DFT results

| Formula | Symmetry | Case | Method | Remark | Result |
|---|---|---|---|---|---|
| polar-oriented GaN with SiO2 overlayers | - | O atom (bonded to 1 Si at 1.61 Å and 1 Ga at 1.83 Å with an angle of 155°; 3.0 Å from the defect's centre; 1.0 Å into the amorphous SiO2 from the interface at the Ga face (0001) of GaN) at a Ga dangling bond (backed by three N) with added Cl (charge 0; 0.1 Å into the amorphous SiO2 from the interface at the Ga face (0001) of GaN) in a stack | PBEsol ΔSCF on HSE06 geometries | atoms' shifts narrowly missed their lab check; one small model of the interface | O 1s binding energy shift with respect to the same atom without the defect -0.04 eV; O 1s initial-state shift referenced to the same atom without the defect 0.21 eV; final-state contribution to the O 1s core-level shift relative to the same atom without the defect -0.25 eV |
| α-cristobalite SiO2(101) surface with 4.9 single silanol groups per nm² | - | band of the bend of OH bonded to Si (mixed with the Si-O stretch of O bonded to Mo and Si; 2 modes per cell) at the reacting site before the step O-Mo(NMe2)3* → O-MoH(NMe2)2* + MeN=CH2 (earlier: Mo(NMe2)4 binds at O-H and loses NMe2 as HNMe2), A_cell = 1.6 nm² | r²SCAN+rVV10 | - | relative contribution of the named vibration to the band 42 % |
| amorphous Ga-Zn oxide (Ga:Zn = 1:5) | - | O atom (bonded to 5 Zn at 1.99 to 2.34 Å), defect-free, quenched sample 5 | r²SCAN with semicore states | such values missed their lab check; a learned potential made the glass | ¹⁷O quadrupole coupling C_Q (eQV_zz/h) -1.15 MHz |
| hydroxylated (-111) surface of monoclinic HfO2 with 2.3 terminal and 2.3 bridging OH groups per nm² | - | N atom (in C10H24N3W; bonded to 2 C and W, and to Hf of the surface) of the adsorbed product of the step O-H* + W(NtBu)2(NMe2)2 → O-W(NtBu)2(NMe2)* + HNMe2, adsorbed at a surface density of 0.76 × 10¹⁴ per cm² | r²SCAN ΔSCF on r²SCAN+rVV10 geometries | not checked against measurements; the product may have lower forms | ΔEB(N 1s) w.r.t. N bonded to 2 C and W in gas-phase W(NtBu)2(NMe2)2 0.08 eV; initial-state part of the N 1s shift (relative to N bonded to 2 C and W in gaseous W(NtBu)2(NMe2)2) 1.07 eV; final-state (screening) part of the N 1s shift (relative to N bonded to 2 C and W in gaseous W(NtBu)2(NMe2)2) -0.99 eV |
| the reaction SiH2I2* → SiH2I* + I* on Si-terminated IrSi(011) (axes b < a < c) precovered with 5.1 F per nm² | - | 1.57 nm² cell | rev-vdW-DF2 | - | transition-state Si–I bond length for the bond being broken 2.75 Å; TS imaginary mode frequency with a frozen slab (absolute value) 139 cm-1; net Bader charge of the adsorbate at the transition state 0.56 e; ZPE(TS) − ZPE(reactant state) -0.01 eV |
| ferroelectric o-phase (Pca21) ZrO2 (001) layer between two grounded Rh (111) contacts | - | 8 cation layers, mismatch taken up by straining the fcc Rh, abrupt interfaces, no domain walls, P = 0 taken at cubic fluorite | LDA on r²SCAN+rVV10 geometries | not checked against measurements | internal electric field along the film normal (positive along the polarization) 3.7 MV/cm |
| IrO2 | P4_2/mnm, tetragonal | antimony diffusion by exchange with a vacancy, Ir-site substitutional–vacancy pair, vacancy also on the Ir site | RPBE on r²SCAN geometries | not checked against measurements; a structure wasn't relaxed in its final electronic state | binding energy of the solute–vacancy pair (positive values mean binding) 0.29 eV |
| Zn-site-doped ZnO (P63mc, [As]/([As]+[Zn]) = 6.25%, N_As = 2.6×10²¹ cm⁻³) | - | neutral-dopant supercell, cell held at the pristine r2SCAN lattice, mirror-only site symmetry, spin-orbit coupling omitted | HSE06 on r²SCAN geometries | not checked against measurements | doping-induced shift of the lowest level of the split conduction band edge -2.946 eV; unfolding weight of the lowest-energy CBM sublevel 7 %; E(2nd-lowest split CBM level, doped) − E_CBM(undoped) 0.245 eV; spectral weight of the second-lowest level formed by splitting of the conduction band edge Ec 79 % |